First-principles data

[r2SCAN+U] Ag₂GaCrF₈ [Cmmm, orthorhombic]: ⟨q_Bader⟩(Ag) = 0.83 e, ⟨q_Bader⟩(Ga) = 2.19 e, ⟨q_Bader⟩(Cr) = 2.05 e, ⟨q_Bader⟩(F) = -0.74 e
[r2SCAN+rVV10] KH₂SCl [Pmma, orthorhombic]: average Bader volume of K = 21.8 Å^3, average Bader volume of H = 6.2 Å^3, average Bader volume of S = 34.2 Å^3, average Bader volume of Cl = 36.0 Å^3